Formula & Space group & System & Functional & Remark & 1D anharmonic fundamental frequency along this mode [cm-1] & Anharmonic wavenumber of the first overtone [cm-1] & Anharmonic fundamental frequency with H replaced by D [cm-1] & Anharmonic H/D frequency ratio & Relative frequency shift due to anharmonicity Δν_anh/ν_harm [%] \\
\hline
HfZrO4 & No. 7 & H–Ti complex (H_i–Ti_Hf), polar orthorhombic phase, Hf and Zr in alternate (001) planes, charge 0, C1 symmetry, local vibrational mode: the highest of 3, mainly a stretch of O-H & DFT (r2SCAN) & - & 3443 & 6706 & 2539 & 1.356 & -4.8 \\
zinc-blende CdTe & F-43m & Ag on Cd's site next to interstitial H, charge 0, C3v symmetry, local vibrational mode: the highest of 2, mainly a stretch of Te-H & DFT (r2SCAN) & the neighbours' giving way would lower it by roughly 3% & 1676 & 3328 & 1200 & 1.397 & -4.0 \\